Formula & Symmetry & Functional & Debye mean of the sound speeds [km/s] & Highest sound speed in any direction [km/s] & Lowest sound speed in any direction [km/s] & Acoustic impedance of a polycrystal [MRayl] & Least lattice thermal conductivity at 300 K by Cahill's model [W/(m K)] \\
\hline
ThOS & P4/nmm, no. 129 & r²SCAN & 3.12 & 5.42 & 2.53 & 45.1 & 0.80 \\
TiSiO$_4$ & Cmmm, no. 65 & r²SCAN & 6.66 & 12.37 & 4.14 & 45.4 & 1.74 \\
Zn$_2$TeO$_5$ & C2/c, no. 15 & r²SCAN & 2.98 & 6.80 & 1.84 & 36.6 & 1.07 \\
HgMg$_2$Te$_3$ & Cc, no. 9 & r2SCAN+rVV10 & 1.77 & 3.55 & 1.21 & 17.2 & 0.34 \\
Be$_2$La$_2$O$_5$ & C2/c, no. 15 & r²SCAN & 4.07 & 7.36 & 2.95 & 40.0 & 1.25 \\
AgCd2AlSe4 & I-42m & r²SCAN & 1.98 & 4.05 & 1.34 & 20.1 & 0.44 \\
ilmenite-type VCuO$_3$ & R$\bar{3}$, no. 148 & r²SCAN & 2.79 & 7.46 & 1.50 & 34.6 & 1.15 \\
kesterite-type SnZnCu$_2$S$_4$ & - & r²SCAN & 2.92 & 5.46 & 2.04 & 23.5 & 0.72 \\
chalcopyrite GaAgTe$_2$ & - & r2SCAN+rVV10 & 1.90 & 3.70 & 1.32 & 20.8 & 0.38 \\
Zr$_3$Ni$_{34}$O$_{40}$ & I4/mmm, no. 139 & r2SCAN+U & 4.26 & 7.15 & 3.66 & 44.6 & 1.40 \\
BeHgSe$_2$ & I$\bar{4}$2d, no. 122 & r²SCAN & 2.30 & 4.14 & 1.65 & 26.5 & 0.54 \\
SrAs$_2$O$_6$ & P6$_3$/mcm, no. 193 & r²SCAN & 3.89 & 7.62 & 2.92 & 32.1 & 1.17 \\